DFT results

Compound  System  Method  Largest Cl–Sn–O bond angle [°]
gaseous SnCl3(OH)⁺  doublet, cation of: trichloro(hydroxo)tin  ωB97X-D3(BJ)  112